DFT results

Bi1 Sb1 Se4 [P-1]
functional: PET-MAD-S 1.6+D3(BJ) (machine-learned potential)
average volume per atom: 28.6 Å^3/atom

ordered Pt2Al0.5Ga0.5 [Pmc21]
functional: SevenNet-l3i5 (machine-learned potential)
formation enthalpy: -0.66 eV atom⁻¹

SrCaMgPSb [Cmc21], neutral Sr vacancy, 30-atom cell, from the pure elements
functional: HSE
remark: doubtful: it includes the strain energy of another functional's geometry
defect formation enthalpy ΔHf: 4.96 eV

LiAgAl2S4 [I-4]
functional: optB88-vdW
electron effective mass m*: 0.27 m₀

Ni3 Pt1 Ta8 [P422]
functional: vdW-DF-cx
formation enthalpy: -0.29 eV atom⁻¹

ordered CdSe0.6Te0.4 [Cm], As-for-Te substitution (As_{Te}) (site 1 of 2), 1 out of 6
functional: r2SCAN+D4
remark: doubtful: the moment doesn't fit the electron count, so bands are partly filled on this k-mesh
net magnetic moment of the simulation cell (spin only): 0.556 μB
highest spin moment of any atom: 0.097 μB

CaPd4Au8 [C2/m], neutral Au vacancy (10-fold site), 26-atom cell, from the pure elements
functional: r2SCAN+SOC
remark: doubtful: it includes the strain energy of another functional's geometry
defect formation enthalpy ΔHf: 1.10 eV

K4ThO4 [C2/m], (010) surface, 5.6 Å film
functional: r²SCAN
surface energy per unit area: 0.74 J/m²

(101)-oriented Al5 Co4 Pd1 surface [P4/mmm], 5.5 Å thick
functional: r²SCAN
total magnetic moment per atom: 0.43 μB/atom

Cd1 Hg2 Se3 [Cc], Sb-for-Cd substitution (Sb_{Cd}), 16.7% Sb substitution
functional: r²SCAN
unit cell dimension a: 7.593 angstrom
cell length b: 13.05 angstrom
c: 7.623 angstrom
average of the 4 shortest interatomic distances from the doping site: 2.778 angstrom
ΔV_atom/V_atom: 1.346 %

Ag4 Mg1 Pd5 [P4/mmm]
functional: r2SCAN+rVV10
formation enthalpy: -0.20 eV atom⁻¹

Ge1 Mn2 Ni3 [R-3m], Al-for-Ge substitution (Al_{Ge}), 1 out of 4
functional: rVV10
DOS within ~0.4 eV of EF: 0.718 states/eV per atom
near-EF spin polarization: -25.29 %
net magnetic moment of the simulation cell (spin only): 33.03 μB
highest spin moment of any atom: 3.524 μB